Compound	Case	Functional	Remark	Bader effective charge of carbon in the ground state [e]	Bader charge on C in the core-hole state, including the charge of the hole [e]	Increase in the adsorbate's Bader electron population with the core hole (an overestimate of the charge transfer)
silanol-terminated SiO2 (α-cristobalite, (101) face) with 4.9 single ≡Si–OH sites per nm²	C atom (in C3H7Cl2Si; bonded to 3 H and C) of the adsorbed product of the step O-H* + Si(nPr)Cl3 → O-Si(nPr)Cl2* + HCl, at a coverage of 0.61/nm²	r2SCAN on r2SCAN+rVV10 geometries	the product may have lower forms	0.05	-1.10	0.05